wurtzite zinc monoxide [P6₃mc], S-for-O substitution adjacent to a Na-for-Zn substitution (S_{O}–Na_{Zn}), charge +3, atom: Na with 6 O at 2.17 to 2.51 Å, 4 Zn at 2.64 to 2.77 Å and 1 S at 2.65 Å, part of the defect | HSE06 ΔSCF on r2SCAN geometries (remark: such values missed their lab check, which had only other elements) | ΔE_B(Na 1s) relative to Na_Zn (q = -1) 3.01 eV